Calculated properties

Formula & Space group & System & experimental value & Theory & Remark & Result \\
\hline
PtNiGeSi & #11 & (0 1 0) surface plane, 5.3-Å-thick slab & - & DFT (PBEsol) & - & E_surf 1.67 J/m2 \\
ZrMoN2 & P-6m2 & (11-20) surface, 8.9 Å film & - & DFT (PBE) & - & near-Fermi-level density of states (DOS, window half-width ≈ 0.2 eV) 0.660 states/eV per atom \\
corundum-type In2O3 & - & (0001) surface plane, 12.1-Å-thick slab & In2O3 (Ia-3): electron affinity = 4.5 eV & DFT (PBE) & - & EA 5.28 eV \\
Rb2Mg8YLuSb8 & C2/m & - & - & DFT (PBEsol) & - & bulk elastic modulus 41 GPa \\
NaLiTaNbO6 & R3 & - & - & DFT (PBE) & - & electron band mass 1.40 m_0 \\
rock-salt PbS & - & (0 0 1) surface plane, 14.8-Å-thick slab & - & WC & doubtful: it includes the strain energy of another functional's geometry & E_surf 0.33 J/m2 \\
MgZnTi2O6 & #146 & - & - & DFT (r2SCAN) & - & ΔE_mix vs. R-3 ZnTiO3 and R-3 MgTiO3 -2.135 meV per atom \\
bcc V & - & (1 1 0) surface plane, 12.6-Å-thick slab & - & revPBE & - & near-Fermi-level density of states (DOS, window half-width ≈ 0.2 eV) 1.619 states/eV per atom \\
niccolite (NiAs) & - & (10-10) surface plane, 6.3-Å-thick slab & bulk NiAs (niccolite, P63/mmc): band gap = 0 eV (metallic, no gap) & DFT-LDA & - & calculated band gap 0.00 eV \\
NiSi & - & (001)-oriented slab, ca. 8 Å thick, outermost silicon exchanged for aluminum & - & DFT (r2SCAN) & - & WF 4.02 eV \\
FeB-type YNi & - & (0 1 0) surface plane, 8.2-Å-thick slab & - & DFT (PBE) & - & E_surf 1.27 J/m2 \\
InSbSe3 & #160 & - & InSbSe3 (α, orthorhombic): band gap = 1.1 eV & vdW-DF-cx & - & calculated band gap 0.35 eV \\
ZrTiSi2 & P21/m & (100) surface, 15.4 Å film & - & optB86b-vdW & - & WF 3.73 eV \\
Li2AgPb & F-43m & (110) surface, 4.7 Å film & - & DFT (PBEsol) & - & WF 3.82 eV \\
Hf2S & #194 & Zr-for-Hf substitution (Zr_Hf), sublattice concentration 1/16 & - & DFT (PBEsol) & doubtful: it includes the strain energy of another functional's geometry & substitution energy -0.21 eV \\
Cd4Se3S & #221 & neutral Se antisite on the S site (Se_S), 32-atom supercell, referenced to the pure elements & - & PET-OMAD-S (machine-learned potential) & - & E_f 0.03 eV \\